First-principles data

[r2SCAN meta-GGA] Hf4RuCu intermetallic in P4/mmm, no. 123: nearest neighbours (Hf–Ru) = 2.79 Å, nearest neighbours (Hf–Cu) = 2.85 Å